Calculations on a C atom (in C8H25N4Zr; bonded to 3 H and N; one of 8 alike) of reacted Zr(NMe2)4 (turned into C8H25N4Zr (with H from the slab, on O)) on Si(100)-(2×1) with every dimer capped by one OH and one H, the OH groups aligned on one side of the row (θ = 0.85 nm⁻²) with r²SCAN ΔSCF on r²SCAN+rVV10 geometries (remark: not checked against measurements; other products may be lower) yield a C 1s binding energy shift with respect to C bound to 3 H and one N in gas-phase TDMAZr of -0.82 eV, an initial-state term of the C 1s BE shift against C bonded to 3 H and N in tetrakis(dimethylamido)zirconium(IV) vapour of 0.43 eV and a final-state (screening) part of the C 1s shift (relative to C bonded to 3 H and N in gaseous Zr(NMe2)4) of -1.25 eV.